Relaxed structures from a DFT study of H at the Σ3 (111)[1-10] symmetric tilt grain boundary in bcc W

They can include metastable forms and reference structures, such as a clean host or a free molecule. Learned potentials proposed many of the starting structures, and made any amorphous part.

A bicrystal and its third vector (HW120), relaxed in r2SCAN:
121
Lattice="8.9633 0 -0.0004 4.4816 7.7624 -0.0001 -0.0011 0.0003 28.1965" pbc="T T T"
W 2.24 3.879 0
W 6.723 3.878 0
W 4.482 7.761 0
W 8.964 7.76 0
W 4.482 2.585 1.245
W 8.964 2.585 1.245
W 6.723 6.466 1.245
W 11.204 6.466 1.245
W 2.241 1.291 2.008
W 6.723 1.291 2.009
W 4.482 5.172 2.008
W 8.963 5.172 2.009
W 2.241 3.879 2.903
W 6.723 3.878 2.903
W 4.482 7.76 2.903
W 8.964 7.76 2.903
W 4.482 2.585 3.867
W 8.964 2.585 3.867
W 6.723 6.466 3.867
W 11.205 6.465 3.867
W 4.483 5.172 4.75
W 2.242 1.29 4.751
W 6.723 1.291 4.751
W 8.963 5.172 4.751
W 2.241 3.878 5.664
W 6.723 3.878 5.665
W 4.482 7.76 5.664
W 8.964 7.759 5.664
W 4.482 2.584 6.594
W 8.964 2.584 6.594
W 6.722 6.465 6.594
W 11.205 6.465 6.593
W 2.241 1.29 7.499
W 6.723 1.29 7.5
W 4.481 5.172 7.499
W 8.964 5.172 7.501
W 2.241 3.878 8.43
W 6.724 3.877 8.43
W 4.481 7.759 8.429
W 8.964 7.759 8.429
W 4.482 2.584 9.341
W 8.964 2.584 9.343
W 6.723 6.465 9.342
W 11.205 6.465 9.344
W 2.242 1.29 10.228
W 6.721 1.293 10.226
W 4.486 5.168 10.222
W 8.961 5.171 10.227
W 2.242 3.874 11.19
W 6.722 3.877 11.193
W 4.486 7.759 11.186
W 8.96 7.76 11.189
W 4.481 2.58 12.092
W 8.963 2.583 12.089
W 6.725 6.467 12.094
W 11.2 6.467 12.064
W 4.495 5.16 12.839
W 2.238 1.291 12.853
W 6.719 1.291 12.851
W 8.966 5.172 12.853
W 8.961 0.018 14.098
W 2.229 3.859 14.098
W 6.732 3.873 14.098
H 12.225 6.097 14.097
W 8.966 7.757 14.098
W 2.236 1.292 15.343
W 6.717 1.291 15.345
W 8.963 5.173 15.343
W 4.492 5.161 15.358
W 4.479 2.581 16.104
W 8.961 2.584 16.107
W 6.723 6.468 16.103
W 11.198 6.468 16.132
W 2.24 3.875 17.007
W 6.719 3.878 17.004
W 4.483 7.76 17.01
W 8.957 7.761 17.008
W 2.239 1.29 17.968
W 6.719 1.293 17.97
W 4.483 5.169 17.974
W 8.959 5.172 17.969
W 4.479 2.585 18.855
W 8.961 2.585 18.854
W 6.72 6.466 18.855
W 11.202 6.466 18.853
W 2.238 3.879 19.766
W 6.721 3.878 19.766
W 4.479 7.76 19.767
W 8.961 7.76 19.767
W 2.238 1.291 20.697
W 6.72 1.291 20.696
W 4.478 5.173 20.697
W 8.961 5.173 20.696
W 4.479 2.585 21.602
W 8.961 2.585 21.602
W 6.72 6.466 21.602
W 11.202 6.466 21.604
W 2.238 3.879 22.533
W 6.72 3.879 22.532
W 4.479 7.76 22.533
W 8.961 7.76 22.533
W 2.239 1.291 23.445
W 6.72 1.292 23.446
W 4.48 5.172 23.446
W 8.96 5.172 23.446
W 4.479 2.586 24.329
W 8.961 2.585 24.329
W 6.72 6.467 24.329
W 11.202 6.466 24.329
W 2.238 3.879 25.293
W 6.72 3.879 25.293
W 4.479 7.761 25.293
W 8.961 7.76 25.293
W 2.238 1.292 26.189
W 6.72 1.292 26.188
W 4.479 5.173 26.188
W 8.961 5.173 26.187
W 4.479 2.586 26.952
W 8.961 2.586 26.952
W 6.72 6.467 26.951
W 11.201 6.467 26.952

A bicrystal and its third vector (HW60), relaxed in r2SCAN:
61
Lattice="4.4816 0 -0.0001 0 7.7624 -0.0005 -0.0007 -0.0019 28.21" pbc="T T T"
W 0 0.001 0
W 2.241 3.881 0
W 4.479 2.588 1.246
W 2.238 6.469 1.245
W 2.238 1.295 2.011
W 4.479 5.176 2.012
W 4.479 0.001 2.904
W 2.238 3.882 2.904
W 4.479 2.589 3.868
W 2.238 6.47 3.869
W 2.238 1.296 4.752
W 4.479 5.176 4.75
W 4.479 0.002 5.665
W 2.238 3.883 5.666
W 4.479 2.59 6.596
W 2.238 6.47 6.594
W 2.238 1.296 7.502
W 4.478 5.177 7.502
W 4.478 0.002 8.431
W 2.239 3.883 8.432
W 4.479 2.589 9.344
W 2.238 6.471 9.346
W 2.238 1.298 10.23
W 4.48 5.174 10.225
W 4.479 0.003 11.188
W 2.238 3.88 11.194
W 4.479 2.585 12.096
W 2.236 6.474 12.073
W 0.013 5.166 12.846
W 2.233 1.299 12.858
W 0.001 0.018 14.107
W 2.24 3.859 14.105
H 3.26 6.102 14.108
W 2.236 1.293 15.352
W 0.016 5.163 15.366
W 0.001 2.581 16.114
W 2.24 6.469 16.139
W 0.002 -0.002 17.024
W 2.243 3.874 17.016
W 2.242 1.292 17.981
W 0.004 5.168 17.987
W 0.003 2.583 18.867
W 2.244 6.464 18.865
W 2.244 3.876 19.779
W 0.002 7.758 19.78
W 2.243 1.288 20.708
W 0.002 5.171 20.709
W 0.003 2.583 21.615
W 2.243 6.464 21.617
W 2.243 3.876 22.545
W 0.002 7.758 22.545
W 2.244 1.289 23.459
W 0.003 5.17 23.461
W 0.002 2.583 24.342
W 2.243 6.464 24.342
W 2.243 3.877 25.307
W 0.002 7.758 25.305
W 2.242 1.289 26.199
W 0.002 5.171 26.198
W 0.001 2.583 26.965
W 2.242 6.465 26.965

A bicrystal and its third vector (HW30), relaxed in r2SCAN:
31
Lattice="4.4816 0 -0.0013 2.2408 3.8812 0.0001 -0.0082 0.0058 28.2388" pbc="T T T"
W 4.48 0 0
W 4.471 2.595 1.247
W 2.231 1.301 2.018
W 4.471 0.008 2.904
W 4.472 2.595 3.872
W 2.231 1.301 4.751
W 4.472 0.008 5.668
W 4.472 2.595 6.596
W 2.231 1.302 7.508
W 4.471 0.008 8.432
W 4.472 2.595 9.35
W 2.232 1.301 10.23
W 4.472 0.006 11.192
W 4.469 2.595 12.084
W 2.239 1.294 12.857
W 4.476 0.005 14.119
H 5.487 2.233 14.121
W 2.241 1.291 15.383
W 4.47 2.593 16.157
W 4.473 0.003 17.046
W 2.234 1.298 18.011
W 4.474 2.592 18.89
W 4.473 0.005 19.805
W 2.233 1.298 20.732
W 4.474 2.592 21.645
W 4.473 0.004 22.57
W 2.233 1.298 23.489
W 4.472 2.592 24.369
W 6.714 3.886 25.334
W 2.231 1.299 26.223
W 4.473 2.592 26.994
